Calculated properties

According to DFT-r2SCAN, In3NbO4 [Imm2] has a V/N of 18.9 Å3/atom. At the PET-OMat-S (machine-learned potential) level, Ta2V [P4/nmm] shows a formation enthalpy of 0.04 eV per atom. At the DFT-PBEsol level, Ba3S2Te [P-3m1] (remark: without LO-TO splitting) shows a highest Γ-point phonon frequency of 219 1/cm. At the HISS level, MnAu4 [C2/m] (remark: not the ground state) shows a D(E) averaged from about 0.4 eV below to about 0.4 eV above EF of 0.240 states/eV per atom and a highest spin magnetic moment among all atomic sites of 4.660 μ_B. Experimentally, MnAu4 (I4/m) has an ordered moment of 4.15 μB (for Mn). At the r²SCAN+rVV10 level, YPdP [P63/mmc] (+2% biaxial strain in the (0001) plane) shows a V/N of 19.0 Å3/atom. At the DFT-PBEsol level, BaCuSiGe2 [I4mm] shows a V/N of 19.7 Å3/atom. At the HSE03 level, CaGa2SiN4 [I-42m] (at 12 GPa) shows a calculated band gap of 3.31 eV. At the rVV10 level, HfV2S4Se2 [P-3m1] shows a C13 of 15.95 GPa, a C33 of 43.70 GPa, a C44 of 12.90 GPa, a highest spin magnetic moment among all atomic sites of 1.110 μ_B and a Poisson's ratio (Voigt–Reuss–Hill average) of 0.254. According to SCAN, Ag2CaPbBr6 [R3] (on the lattice of Na2CaPbBr6) has a calculated band gap of 3.01 eV. At the HISS level, Cu2CoI4 [I-42m] shows a directionally averaged hole effective mass (harmonic mean) of 0.801 m0 and a highest spin magnetic moment among all atomic sites of 2.691 μ_B. At the DFT-PBEsol level, TiW3CN3 [Amm2] (remark: without LO-TO splitting) shows a highest Γ-point phonon frequency of 680 1/cm. At the DFT-PBEsol level, ZnSiO3 [Pm-3m] shows a D(E) averaged from about 0.2 eV below to about 0.2 eV above EF of 0.117 states/eV per atom, a Voigt–Reuss–Hill shear modulus of 116.6 GPa, a Hill Young's modulus EH of 303.3 GPa, a C11 of 350.7 GPa, a C12 of 203.7 GPa and a C44 of 159.0 GPa. At the DFT-PBEsol level, NbRh2Al3 [P4/mmm] shows a D(E) averaged from about 0.2 eV below to about 0.2 eV above EF of 0.389 states/eV per atom, a Voigt–Reuss–Hill shear modulus of 95.56 GPa, a Hill Young's modulus EH of 244.8 GPa, a C11 of 314.0 GPa, a C12 of 120.7 GPa and a C13 of 138.4 GPa. According to LAK, CsAcTeSe [R3m] has a directionally averaged hole effective mass (harmonic mean) of 0.834 m0. At the DFT-PBEsol level, Hg3Se2Te [Cm] shows an a of 7.657 Å, a lattice parameter b of 4.433 Å, a unit-cell parameter c of 10.85 Å, a ρ of 8.004 g/cm3, a mean nearest-neighbor separation of 2.678 Å and an average distance d_avg from Te to the 4 nearest atoms of 2.784 Å. At the PET-MAD-S 1.6+D3(BJ) (machine-learned potential) level, CdAt2 [R-3m] shows a softest optical mode frequency at q = 0 (negative if unstable) of 39.27 1/cm. According to optB88-vdW, Ba2SrSO6 [Fm-3m] has a directionally averaged hole effective mass (harmonic mean) of 1.991 m0, a Voigt–Reuss–Hill shear modulus of 66.97 GPa, a Hill Young's modulus EH of 169.3 GPa, a C11 of 228.5 GPa and a C12 of 65.22 GPa. At the DFT-PBEsol level, Be3Zn3S2Se4 [Cm] shows an effective mass of electrons of 0.21 m0. At the DFT-PBEsol level, MnCo4Ga3 [R-3m] (under biaxial strain of -1.2% in the (0001) plane) shows a softest optical mode frequency at q = 0 (negative if unstable) of 138.3 1/cm. At the PET-OMat-S (machine-learned potential) level, Y2AlSi2 [Immm] (remark: without LO-TO splitting) shows a highest Γ-point phonon frequency of 362 1/cm. According to r²SCAN+D3(BJ), Al2Ge [P-3m1] (remark: without LO-TO splitting) has a highest Γ-point phonon frequency of 243 1/cm. According to DFT-PBEsol, TaMoIr2 [Pmmm] has a calculated band gap of 0.00 eV. At the DFT (LDA) level, ordered Sc0.5In0.5N [P3m1] (-4.5% axial strain in the [1-100] direction) shows a calculated minimum direct energy gap of 1.482 eV. According to r²SCAN+rVV10, vacancy-ordered double perovskite Rb2ZrCl6 has a calculated minimum direct energy gap of 3.952 eV. At the DFT-PBEsol level, YScZr [P3m1] shows a D(E) averaged from about 0.2 eV below to about 0.2 eV above EF of 1.375 states/eV per atom, a mean Fermi speed of 2.353 10⁵ m/s, a Voigt–Reuss–Hill shear modulus of 29.12 GPa, a Hill Young's modulus EH of 74.95 GPa, a C11 of 107.4 GPa and a C12 of 42.40 GPa. At the DFT-r2SCAN level, MgTiAuPd [F-43m] shows a ρ of 9.528 g/cm3, a mean nearest-neighbor separation of 2.770 Å, an a of 6.397 Å and an average nearest-neighbor distance at the 8-coordinate Pd site of 2.770 Å. At the CAM-B3LYP level, In4GeSb2Se [I-42m] (with the lattice vectors of In4GeSb2Te) shows a calculated band gap of 2.00 eV. At the PET-MAD-S 1.6 (machine-learned potential) level, In5PAs2Sb2 [Imm2] (+3.6% shear strain between [100] and [001]) (remark: without LO-TO splitting) shows a highest Γ-point phonon frequency of 305 1/cm. At the DFT-r2SCAN level, AgAlSeTe [Cc] shows a directionally averaged hole effective mass (harmonic mean) of 0.360 m0. According to DFT-r2SCAN, ordered In0.5Al0.5P0.5As0.5 [R3m] (at 1 GPa) has an a of 4.077 Å, a unit-cell parameter c of 19.93 Å, a ρ of 4.300 g/cm3, a mean nearest-neighbor separation of 2.422 Å, a minimum first-shell distance around P of 2.347 Å and a first-shell P bond distance (max.) of 2.521 Å. At the PET-OMAD-S+D3(BJ) (machine-learned potential) level, Na3InI2Cl4 [P-1] (under biaxial strain of +2% in the (001) plane) (remark: without LO-TO splitting) shows a highest Γ-point phonon frequency of 236 1/cm. At the DFT-r2SCAN level, LiCuIn2Se4 [I-42m] shows an effective mass of electrons of 0.12 m0.